Simulation summary

Q: What does PET-MAD-S 1.6 (machine-learned potential) give for B3AlP2Sb2 (Amm2)?
A: The formation energy from the elements is 0.11 eV atom⁻¹.

Q: What does DFT-PBEsol give for Mo₄MnFeB₄ (No. 83)?
A: The formation energy from the elements is -0.50 eV atom⁻¹.

Q: What does optB88-vdW give for Na₂CuO₂ (No. 71) (remark: doubtful: it includes the strain energy of another functional's geometry)?
A: The formation energy from the elements is -1.27 eV atom⁻¹.

Task: estimate the DFT (LDA) result for Be2BiI (P3m1).
Answer: formation energy from the elements 0.32 eV atom⁻¹

Q: What does DFT-r2SCAN give for SrNi₂As₂ (No. 129) (remark: doubtful: it includes the strain energy of another functional's geometry)?
A: The formation energy from the elements is -0.71 eV atom⁻¹.

Q: What does DFT-r2SCAN give for TiMo₂ReS₈ (No. 156) (remark: doubtful: it includes the strain energy of another functional's geometry)?
A: The formation energy from the elements is -0.90 eV atom⁻¹.

Q: What does SevenNet-l3i5 (machine-learned potential) give for CaSrTi₂O₆ (No. 123)?
A: The formation energy from the elements is -3.11 eV atom⁻¹.

Q: What does DFT (LDA) give for GaAlP₂ (No. 31)?
A: The formation energy from the elements is -0.53 eV atom⁻¹.